Simulation summary

At the r²SCAN level, a neutral Ti vacancy (next to 1 Co, 5 Pt, 5 Si and 4 Ti) in Ti4CoPt3Si4 (space group Pm) (24-atom cell) shows an electronic density of states near the Fermi level (within about 0.4 eV) of 0.627 states/eV per atom. According to r²SCAN, the (110) surface of V2AuS4 (space group Imm2) (15.3 Å film) has a work function φ of 4.96 eV. According to r2SCAN+SOC, VMo2B2(101) surface (space group P4/mbm) (5.5 Å thick layer) (remark: doubtful: it includes the strain energy of another functional's geometry) has a specific surface energy of 3.65 J m⁻². At the r²SCAN level, the point defect P_Zn in stannite copper zinc germanium selenide (space group I-42m) (on 1 of 4 sublattice sites) shows a lattice parameter a of 5.633 angstrom, a lattice parameter c of 11.16 angstrom, a mean distance between the dopant and its 4 nearest neighbours of 2.562 angstrom and a relative change in volume per atom of 1.637 %. At the HSE03 level, Pb2GeBr6 (space group P-31m) shows a calculated energy gap of 2.78 eV. At the MACE-MPA-0 (machine-learned potential) level, NbFe3Ga2 (space group P-3m1) shows a bulk modulus B0 of 172 GPa. At the PBEsol+D3(BJ) level, K2AuBr4 (space group P4/mmm) shows an electronic density of states near the Fermi level (within about 0.4 eV) of 0.307 states/eV per atom. At the MACE-MPA-0+D3(BJ) (machine-learned potential) level, melilite-type Be2Nd2SiO7(100) surface (3.7 Å thick layer) shows a specific surface energy of 1.55 J m⁻². According to HISS, FeGa3 (iron trigallide) (space group P42/mnm) has a calculated widest gap in the density of states around EF of 1.025 eV and a calculated energy separation between the highest filled and lowest empty states of 1.025 eV. According to TM, TaV2Ru(110) surface (space group F-43m) (4.3 Å thick layer) has a calculated energy gap of 0.00 eV. According to GGA-PBEsol, the point defect In_Mg in MgTaPd6 (space group P4/mmm) (on 1 of 4 sublattice sites) has an electronic density of states near the Fermi level (within about 0.4 eV) of 0.460 states/eV per atom. At the PET-OMAD-S (machine-learned potential) level, the point defect V_Y[0] (site 1 of 2) in Y6GaTe5 (space group C2/m) (36-atom supercell, referenced to the pure elements) shows a formation enthalpy of 2.07 eV. At the GGA-PBEsol level, the point defect V_Ta[0] (13-fold site) in Ta3Ni2 (space group I4/mmm) (Ta-rich limit, 25-atom supercell) shows a formation enthalpy of 3.45 eV. According to r²SCAN, Ta2NiGe (space group P21/m) has a V/N of 15.3 A^3/atom. According to r²SCAN, ScAu8Ag2(100) surface (space group C2/m) (7.1 Å thick layer) has a specific surface energy of 1.05 J m⁻². At the GGA-PBEsol level, Zn substituting for Pd in La4PdAg3 (space group P4/mmm) (1 in 4) shows an energy of substitution of 0.78 eV. At the HSE level, the (11-20) surface of YFeGe2 (space group R-3m) (6.0 Å film) (remark: not the ground state) shows an electronic density of states near the Fermi level (within about 0.2 eV) of 0.343 states/eV per atom, a spin polarization near the Fermi level of 20.03 % and a maximum site-projected spin moment of 2.891 μ_B. At the BLYP level, Co3Ag2Cu2(100) surface (space group I4mm) (6.6 Å thick layer) shows a net spin moment of 0.71 μB/atom. According to PET-OMAD-S (machine-learned potential), Zr2TaRh (space group P4/mmm) has a V/N of 18.4 A^3/atom. At the r²SCAN level, the point defect La_Sr in Sr2TiTaO6 (space group Fm-3m) (on 1 of 8 sublattice sites) shows an electronic density of states near the Fermi level (within about 0.4 eV) of 0.248 states/eV per atom. According to HSE, ordered Pt3Si0.75Ge0.25 (space group P-42m) has a V/N of 14.7 A^3/atom. At the optB88-vdW level, the point defect La_i[0] in La2Ag4ZnAl3 (space group C222) (supercell size: 30 atoms) shows an electronic density of states near the Fermi level (within about 0.4 eV) of 0.555 states/eV per atom. At the HSE level, a neutral Sc vacancy (13-fold site) in Sc4Ir2Pt (space group R-3m) (28-atom cell, from the pure elements) (remark: doubtful: it includes the strain energy of another functional's geometry) shows a formation enthalpy of 3.92 eV. According to HSE, LaTiPt2Zn (space group I-4m2) has a calculated energy gap of 0.00 eV. According to optPBE-vdW, Ta3TiC4(11-20) surface (space group R-3m) (6.2 Å thick layer) (remark: doubtful: it includes the strain energy of another functional's geometry) has a specific surface energy of 3.53 J m⁻². According to GGA-PBEsol, the point defect Ga_Zn (next to 4 Se) in Hg4Zn2Se3Te3 (space group P3m1) (on 1 of 6 sublattice sites) has an energy of substitution of 0.65 eV. At the HSE level, a (010) surface slab of FeCoSi (about 7 Å thick, with rhodium in place of the outermost cobalt) shows an electronic density of states near the Fermi level (within about 0.2 eV) of 0.153 states/eV per atom, a spin polarization near the Fermi level of 33.78 % and a maximum site-projected spin moment of 3.262 μ_B. According to r²SCAN, a neutral O vacancy (site 6 of 6) in Mg3InAlO6 (space group R3m) (33-atom cell) has a calculated widest gap in the density of states around EF of 1.897 eV and a calculated energy separation between the highest filled and lowest empty states of 1.897 eV. At the PET-MAD-S 1.6 (machine-learned potential) level, SrInAlGe2 (space group P3m1) shows a ΔEf of -0.42 eV per atom. According to HSE03, Sc5PtAu4 (space group P4/mmm) has a calculated energy gap of 0.00 eV. According to HLE16, In2Ga3As3Sb2(100) surface (space group Imm2) (4.2 Å thick layer) has an IP of 6.29 eV. At the GGA-PBEsol level, ScAl2(11-20) surface (space group P6/mmm) (13.4 Å thick layer) shows a specific surface energy of 1.39 J m⁻².